Simulation summary

1. am-InGaZnO4, Ga atom (bonded to 5 O; 3.56 Å from the defect) at interstitial H (charge -1; as H on metal; nearest metals Zn at 1.6 Å, Zn at 1.7 Å, In at 3.2 Å, In at 3.2 Å and Ga at 3.3 Å): LAK on r2SCAN geometries (remark: such values missed their lab check; a learned potential made the glass; usually not the lowest form at this charge) ⁷¹Ga QCC (C_Q) 13.7 MHz
2. antipolar orthorhombic (Pbca) HfO2 where W fills 12.5% and charge-compensating vacancies fill 6.25% of the cation sites, 0 GPa, Hf26W4O64 quasirandom supercell, single configuration: HSE06 on r2SCAN+rVV10 geometries (remark: not checked against measurements) energy above the polar orthorhombic phase (Pca2_1) 19.2 meV per formula unit
3. O2 adsorbed on Ru(0001) precovered with 11.8 O per nm², 1.02 nm² cell: optB88-vdW//rev-vdW-DF2 (remark: the same calculation in rev-vdW-DF2 missed its lab check on clean surfaces) adsorption energy E_ads (negative = bound) -1.07 eV
4. clean W(110), reaction Ru(EtCp)2 → C14H17Ru* + H* (by C-H scission; Ru(EtCp)2 = bis(ethylcyclopentadienyl)ruthenium) at a full inhibitor layer of 3-hexyne (bound by hexyne → C6H9* + ½ H2; 3.4 per nm²), less one molecule per cell,, in-plane cell area 1.48 nm²: rev-vdW-DF2//r2SCAN+rVV10 (remark: not checked against measurements) ETS relative to the separated reactants 0.35 eV, activation barrier from the adsorbed state 1.12 eV, ΔETS, inhibited minus uninhibited surface, each at its best site 3.81 eV, adsorbed-product state energy with respect to the isolated reactants -1.04 eV
5. breakup of surface-bound SiHF3 into surface-bound SiF3 and H fragments on (021)-oriented, Si-terminated C49 TiSi2 (crystal axes chosen so that a < c < b): rev-vdW-DF2 (remark: this method missed its lab check; the saddle is mainly another motion than the bond's breaking) reaction barrier measured from the adsorbed reactant 0.22 eV, ETS relative to the gas-phase reactant 0.02 eV
6. gas-phase dissociative electron attachment e⁻ + Ta(O)Me3 → Ta(O)Me2 + CH3⁻: B2GP-PLYP-D3(BJ)//ωB97X-D3(BJ) (remark: not checked against measurements) thermodynamic threshold energy at 0 K 3.54 eV
7. rutile TiO2 supercell (8 formula units) with 1 B and 1 Ta substituting for Ti atoms, lowest-energy configuration found, zero stress, space group P1: r2SCAN+rVV10 (remark: not checked against measurements) effective co-ordination number of tantalum 5.9, maximum deviation of tantalum from its ideal crystallographic position 0.06 angstrom, average B bond length 1.391 angstrom, shortest nearest-neighbour bond length at B sites 1.375 angstrom, effective co-ordination number of boron 3, maximum deviation of boron from its ideal crystallographic position 1.15 angstrom
8. gas-phase ion-pair process e⁻ + IrCl(PF3) → IrCl⁺ + PF3⁻ + e⁻: r2SCAN-D4//ωB97X-D3(BJ) (remark: not checked against measurements) thermodynamic threshold energy at 0 K 11.83 eV